Computed values

According to r²SCAN, KSb4F13 (#82) has a distance to the next valence band of 0.15 eV.

At the r²SCAN level, TiLa2S5 (#62) shows a distance to the next valence band of 0.20 eV.

At the r²SCAN level, KI2F12H (#140) shows a distance to the next valence band of 0.00 eV.

According to r2SCAN+rVV10, Ba2SrCa3Te6 (C2/m) has a distance to the next valence band of 0.00 eV.

According to r²SCAN, alpha-Tm2Si2O7 has a distance to the next valence band of 0.08 eV.

At the r2SCAN+rVV10 level, Cs5SbO (#71) shows a distance to the next valence band of 0.15 eV.

According to r2SCAN+rVV10, Tb2K3SbTe6 (#12) has a distance to the next valence band of 0.11 eV.

At the r²SCAN level, PbTeO4 (#15) shows a distance to the next valence band of 0.29 eV.

According to r2SCAN+rVV10, Ag2SiTe3 (#9) has a distance to the next valence band of 0.07 eV.

At the r²SCAN level, Rb2LiPbF6 (R-3m) shows a distance to the next valence band of 1.66 eV.

According to r²SCAN, BaPdS2O8 (#12) has a distance to the next valence band of 0.21 eV.

According to r2SCAN+rVV10, C14H9ClN4O2 (#4) has a distance to the next valence band of 0.21 eV.

According to r2SCAN+rVV10, Ba2I3Br (C2/m) has a distance to the next valence band of 0.05 eV.

At the r2SCAN+rVV10 level, Sr4AsBr5 (#12) shows a distance to the next valence band of 0.35 eV.

At the r2SCAN+rVV10 level, AlGaCdTeS3 (#1) shows a distance to the next valence band of 0.21 eV.

According to r²SCAN, SrBaSi (#62) has a distance to the next valence band of 0.22 eV.